Simulation summary

When an interstitial H defect in the near-interface region of an amorphous HfO2/monolayer WSe2 stack (5.6 Å inside a-HfO2 from interface 2, coordinated by 1 O (q = +1) or 3 Hf (q = -1)) is calculated with HSE06+D3(BJ) (remark: one site in one model; this method missed its lab check), the trap level E_t(+1/-1) measured from E_V of the WSe2 monolayer is 1.62 eV, the ε(+1/-1) below the CBM of monolayer WSe2 is 0.13 eV, the thermodynamic transition level ε(+1/-1) relative to the valence band maximum of amorphous HfO2 is 3.93 eV and the trap level (+1/-1) below E_C of a-HfO2 is 1.63 eV.